Computed values

Crystal & Case & Functional & Remark & ΔE‡ relative to the adsorbed reactants [eV] & TS energy relative to isolated reactants [eV] & E$_{a}$,rev (from adsorbed products) [eV] & Overall kinetic barrier (largest E$_{later}$ − E$_{earlier}$ over all pairs of states, counting desorption) [eV] \\
\hline
hydroxylated monoclinic HfO2(001), with 7.6 bridging OH per nm² & reaction O-H* + ZrCl4 → O-ZrCl3* + HCl (first ligand exchange), simulation cell of area 1.06 nm² & HSE06-D3(BJ)//r²SCAN+rVV10 & r2SCAN+rVV10 missed its lab check on barriers; a higher saddle may lie on the way; a lower path may exist & 1.27 & -1.85 & 0.54 & 1.35 \\